DFT results

According to DFT (PBE), neutral interstitial Al in hcp aluminum (48-atom supercell) (remark: doubtful) has a density of states within about 0.4 eV of the Fermi level of 0.432 states/eV per atom.
According to DFT (PBE), orthorhombic NbWTe4 (Pmn21, orthorhombic) has a density of states within about 0.4 eV of the Fermi level of 0.375 states/eV per atom.
At the DFT (PBE) level, Ru2RhCoAl4 (P4/mmm) shows a density of states within about 0.4 eV of the Fermi level of 0.471 states/eV per atom, a shear modulus (Hill average) of 114.9 GPa, a Young's modulus (Hill average) of 288.3 GPa, an elastic constant C11 of 339.2 GPa, an elastic constant C12 of 126.5 GPa and an elastic constant C13 of 125.1 GPa.
According to DFT (r2SCAN), cubic CsHg2 (Fd-3m, cubic) (remark: doubtful) has a density of states within about 0.4 eV of the Fermi level of 0.684 states/eV per atom.
According to DFT (PBE), AlB2-type TiB2 (P6/mmm) has a density of states within about 0.4 eV of the Fermi level of 0.130 states/eV per atom.
At the DFT (PBEsol) level, trigonal TaSi4C5 (P3m1, trigonal) shows a density of states within about 0.4 eV of the Fermi level of 0.225 states/eV per atom.
According to GFN1-xTB (tight binding), NbWS3Se (P3m1) has a density of states within about 0.4 eV of the Fermi level of 0.535 states/eV per atom.
According to optB88-vdW, Sn substituting for Ti in HfTi2N3 (P-3m1) (1 in 8) has a density of states within about 0.4 eV of the Fermi level of 0.401 states/eV per atom.
At the DFT (LDA) level, cubic Hf3ZrN4 (Pm-3m, cubic) shows a density of states within about 0.4 eV of the Fermi level of 0.307 states/eV per atom.
At the rev-vdW-DF2 level, omega-phase titanium shows a density of states within about 0.4 eV of the Fermi level of 1.185 states/eV per atom.
At the DFT (PBE) level, a neutral O interstitial in trigonal InAlBAs3 (P3m1, trigonal) (24-atom supercell) shows a density of states within about 0.4 eV of the Fermi level of 0.070 states/eV per atom.
According to DFT (r2SCAN), Ti3AlC (R-3m) has a density of states within about 0.4 eV of the Fermi level of 0.624 states/eV per atom.
According to DFT (PBEsol), neutral interstitial N in hexagonal TaNbN2 (P-6m2, hexagonal) (32-atom supercell) has a density of states within about 0.4 eV of the Fermi level of 0.150 states/eV per atom.
According to vdW-DF, a neutral Ti vacancy in TiC (R-3m) (under +3% of biaxial strain in the (111) plane, 32-atom cell) has a density of states within about 0.4 eV of the Fermi level of 0.240 states/eV per atom.
According to DFT (PBE), CsTiBr3 (P63/mmc) (remark: doubtful) has a density of states within about 0.4 eV of the Fermi level of 0.583 states/eV per atom and a spin polarisation near the Fermi level of 77.02 %.
At the RPBE level, zinc-blende indium bismuthide shows a density of states within about 0.4 eV of the Fermi level of 0.102 states/eV per atom.